DFT results

- F interstitial in a TiN(001)/amorphous HfO$_2$/TiN(001) stack containing 5.2 additional O per nm², 2.3 Å inside the electrode from interface 1, 8.6×10¹³ per cm²: LAK (remark: one site in one model; the defect moves or rebonds away from this site; only metastable here; includes a wider rearrangement of the stack; not checked against measurements) E$_f$ at the electrode's E$_F$ (F$_2$ molecule reference) 1.29 eV